Computed values

Calculations on Hf(CH3)Cp adsorbed on Si-terminated HfSi(210) (axes b < c < a) with rev-vdW-DF2 yield a minimum adsorbate–surface Hf–Si distance of 2.57 Å, a shortest adsorbate-surface Hf-Hf bond length of 3.07 Å, a minimum adsorbate–surface C–Hf distance of 2.50 Å, a minimum adsorbate–surface H–Hf distance of 2.25 Å, a longest Hf-C bond length in the adsorbate of 2.52 Å and a longest C–C bond in the adsorbed species of 1.43 Å.
Calculations on H interstitial in amorphous In-Ga-Zn-O (In:Ga:Zn = 1:1:2) (n = 32 electron-trap sites, E_F = E_CBM) with HISS (remark: a learned potential made the glass) yield a percentage of sites favoring the +1 charge state energetically of 94 % and a percentage of sites favoring the -1 charge state energetically of 6 %.
With RPBE//r²SCAN+rVV10, we obtain for the etch step *AlF + HCl(g) → *AlF-Cl + H (on 1 O) (HCl splitting its H-Cl bond) on non-crystalline Al2O3 bearing 7.2 fluorine atoms per nm² (at a site with one Al that starts bonded to F at 1.78, O at 1.80, O at 1.88, O at 1.88 and O at 1.88 Å, 1.11 nm² cell) (remark: not checked against measurements; a surface atom is also pulled from its site; one patch of a glass that a learned potential made; one site of one small amorphous model; the surface is metastable, as it has a lower form) a product energy minus the sum of the isolated reactant energies of -0.97 eV.
Calculations on the nonpolar orthorhombic Pbcn polymorph of Hf0.5Zr0.5O2 at an Si cation fraction of 3.12% (fully relaxed, single Zr16Hf15SiO64 SQS) with PBEsol (remark: not checked against measurements) yield an energy relative to the polar o-phase (Pca2_1) of 66.1 meV per formula unit.
With LAK on r²SCAN geometries, we obtain for a Ga atom (bonded to 5 O; 2.41 Å from the defect) at interstitial H (charge +1; as a hydroxyl; nearest metals Ga at 2.4 Å, Ga at 2.5 Å, In at 2.6 Å, In at 2.9 Å and In at 3.1 Å) in amorphous In-Ga oxide (In:Ga = 1:2) (remark: such values missed their lab check; a learned potential made the glass) a ⁷¹Ga quadrupolar coupling constant C_Q of 9.7 MHz.
Calculations on reacted SiMe2Cl2 (split into C2H6ClSi (on O and Ru) and Cl (on Ru)) on Ru(0001), with a quarter layer of O in hcp hollows (2×2) (coverage 0.99 per nm²) with r²SCAN on r²SCAN+rVV10 geometries (remark: other products may be lower) yield an adsorbate-modified work function of 4.28 eV.
With transition-state theory on rev-vdW-DF2//r²SCAN+rVV10, we obtain for the reaction FC6H4NH2 → C6H5FN* + H* (by N-H scission, opening one of the surface's Si-O bonds) on amorphous SiO2 with 4.1 OH per nm² (1.45 nm² cell, gas at 10 Pa) (remark: this method missed its lab check on sticking probabilities; one patch of a glass that a learned potential made; the slab has a lower form; with estimated vibrations) a log10 of the rate constant from the adsorbed state in s⁻¹ at 250 °C of -4.5.
With DD-r²SCAN, we obtain for the (V_{Si}–Ga_{Si}) defect complex in diamond cubic Si (Fd-3m) (net magnetization 1 μB (q = 0), 2 μB (q = -1)) (remark: the spin is unsure) a ΔQ (0/-1) of 2.83 amu^½ Å and a maximum ionic displacement between the 0 and -1 charge states of 0.21 Å.
Calculations on [Si(OH)4](aq) + C3H6O3(aq) = [Si(C3H5O3)(OH)3](aq) + H2O (ligand, in any protonation state: L-lactate) with PBE0-D3(BJ)/SMD//B3LYP-D4 with no outer waters (remark: not checked against measurements, and ωB97M-V/SMD's mean absolute error on binding constants is 8.1 log units) yield a log K at 25 °C of -2.8.
With ωB97X-D3(BJ), we obtain for gaseous AlF2(NH2) (name: amidodifluoroaluminium) a Hirshfeld charge of the aluminum atom of 0.75 e, a Hirshfeld net atomic charge on each fluorine of -0.30 e and a net Hirshfeld charge on the amido (NH2) group of -0.15 e.
Calculations on the reaction Ru(C6H6)(chd) → Ru(C6H6)* + chd (Ru(C6H6)(chd) = (benzene)(1,3-cyclohexadiene)ruthenium) on amorphous WO3 with 4.1 OH/nm² (model of the native oxide on W) (1.46 nm² surface unit cell) with r²SCAN+rVV10 (remark: this method missed its lab check on barriers; a lower path may exist; from a constrained structure, not a true saddle; its electronic state is in doubt; may be too low, as electrons probably enter the slab's coarsely sampled conduction band; one patch of a glass that a learned potential made) yield an E_TS − E_IS, with the adsorbed state as initial state (IS) of 1.67 eV and a ΔE‡ relative to the separated reactants of 0.68 eV.
With r²SCAN+rVV10, we obtain for polar orthorhombic (Pca21) ZrO2 ((101) film at +1% biaxial strain, single domain, axis 1 the long one and 3 along the polarization as counted from fluorite) (remark: not checked against measurements) an elastic modulus C44 of 84 GPa, an elastic modulus C55 of 83 GPa and an elastic modulus C66 of 119 GPa.
Calculations on a Si atom (in Cl2Si; bonded to 2 Cl, and to 3 Co of the surface) of reacted SiHCl3 (split into Cl2Si (on Co), H (on Co) and Cl (on Co)) on bare Co(0001) (coverage 1.19 per nm²) with r²SCAN on r²SCAN+rVV10 geometries (remark: other products may be lower) yield a net Bader charge of the silicon atom in the ground state of 1.48 e, a q_Bader(Si) with the core hole (hole charge included) of 0.66 e and an adsorbate Bader electron gain in the core-hole state (overstates charge transfer) of 1.40.
Calculations on Nb_Ni at the (110) APB in cubic Ni-Al compound NiAl (Pm-3m) (shift vector 1/2[1-11], laterally offset from the ideal fault structure) with RPBE on r²SCAN geometries (remark: not checked against measurements) yield a segregation energy at the site closest to the fault plane (negative = bound) of -0.449 eV.
With r²SCAN-D4//ωB97X-D3(BJ), we obtain for the gas-phase dissociation InOI → InI + O (remark: not checked against measurements) a bond dissociation energy (BDE) at 0 K of 2.53 eV.
Calculations on the Co_{Al} defect in tetragonal Al-Nb compound Al3Nb (I4/mmm) (Al site, Wyckoff position 4d, Al3Ti-type (D0_22)) with PBEsol (remark: not checked against measurements) yield a defect formation energy relative to the lowest-energy Co site at the Al-rich limit where a native defect becomes spontaneous of 2.34 eV, a defect formation energy relative to the lowest-energy Co site at the Nb-rich limit where a native defect becomes spontaneous of 0.00 eV and a formation energy above that of the most favorable Co site, for chemical potentials at the middle of their allowed range of 0.30 eV.
Calculations on the gas-phase reaction Sc(MeCp)3 → Sc(cyclo[C(CH2)CHCHCHCH])(MeCp) + MeCpH (MeCpH: 1-methylcyclopentadiene) with PBE0-D3(BJ) (remark: not checked against measurements) yield a molar enthalpy of reaction at 298 K of 195.5 kJ/mol and a reaction entropy change, ΔS_r, at 298 K and 1 bar of 182 J/(mol K).
With r²SCAN, we obtain for the (F_{i}–V_{Ga}) defect complex in wurtzite GaN (P63mc) (charge -2, Cs symmetry, atom: the defect's F, with 1 N as neighbours) a highest local vibrational mode (LVM) frequency with only this atom allowed to move of 626 1/cm, an Einstein wavenumber along the intermediate principal axis (all other atoms fixed) of 158 1/cm and an Einstein-oscillator wavenumber ν̃_E for one atom vibrating along its axis of smallest force constant in an otherwise rigid lattice of 148 1/cm.
Calculations on the (V_{O}–Al_{Si}) defect complex in sinoite (Si2N2O) (charge 0, spin 1/2, about C1 symmetry, nucleus: Si with 3 N at 1.71 Å, with the most spin) with HSE06 (remark: this charge is never the stable one; the isotropic part lacks core polarization) yield an eigenvalue of A(²⁹Si) closest to zero of -318 MHz, a ²⁹Si A-tensor principal component of second-largest magnitude of -319 MHz and a ²⁹Si HF tensor principal value A_ii (largest in magnitude) of -430 MHz.
With r²SCAN, we obtain for vacancy-compensated Mn-doped Pca2₁ Hf0.5Zr0.5O2, Mn on 6.25% of cation sites and vacancies on 3.12% of O sites (fully relaxed, single Hf15Zr15Mn2O62 SQS) a one third of the trace of the static dielectric tensor at fixed strain of 23.3, a low-frequency dielectric constant along [100], the long axis, at constant strain of 20.2, a static dielectric constant along b at fixed strain of 24.2 and a static dielectric constant parallel to the polarization axis c at constant strain of 25.4.
Calculations on an ordered monolayer of the carboxylic acid C13H26O2 (R-COOH → RCOO* + ½ H2, R = dodecyl) on bare W(110) (3.54 molecules per nm², 1 per cell) with rev-vdW-DF2 (remark: a carboxylate has bent over, and binds through its carbon too; a packing with broken molecules is lower, so the layer may not last) yield a number of gauche torsions along the tails, N_g of 0 per cell, a mean number of adsorbate–substrate bonds of 6 per molecule, a mean molecule–substrate oxygen–tungsten bond distance of 2.18 Å and a mean molecule–substrate carbon–tungsten bond distance of 2.47 Å.
Calculations on a Zn atom (bonded to 5 O; 3.41 Å from the defect) at an O vacancy (charge 0; the missing O was bonded to 2 In and 1 Ga; nearest metals Ga at 1.4 Å, In at 1.8 Å, In at 2.3 Å, Zn at 2.7 Å and Zn at 3.4 Å) in amorphous oxide with a metal composition of In:Ga:Zn = 4:2:3 with HSE06 on r²SCAN geometries (remark: such values missed their lab check; a learned potential made the glass) yield a C_Q(⁶⁷Zn) of 19.0 MHz.
With B2GP-PLYP-D3(BJ)//ωB97X-D3(BJ), we obtain for gaseous TiI⁻ (triplet, anion of: titanium monoiodide) (remark: the singlet is spin-contaminated, so the true gap is probably about twice this) a singlet–triplet electronic energy gap (E_S − E_T) of 0.54 eV.
Calculations on initially bare amorphous HfO2, after adsorbing 5.0 HCl per nm² (1.20 nm² cell) with r²SCAN+rVV10 (remark: a rebuilt layer, which a real surface needn't reach; one patch of a glass that a learned potential made) yield an E_VBM − E_vac for the upper half of the slab of -7.35 eV and a LUMO energy of the top half of the slab with respect to the vacuum level of -3.12 eV.